aluminum substituted for titanium at the head-to-tail 90° (101) domain boundary in tetragonal PbTiO3 (one defect per 89 Å² of domain wall, in charge state -1, at reduced coordinates (0.5, 0.5, 0.5) of the nonpolar parent cell) was studied in r2SCAN+rVV10, where its shortest bond of Al (at its best place at the wall) equals 1.83 Å, its Bader charge of Al (at its best place at the wall) equals 2.59 e, its shortest bond of Al (in its preferred domain) equals 1.80 Å and its Bader charge of Al (in its preferred domain) equals 2.59 e.